Calculated properties

PBEsol gives hexagonal Ga2 Se3 (P6₁) a hole effective mass (harmonic mean over directions) of 0.397 m_0.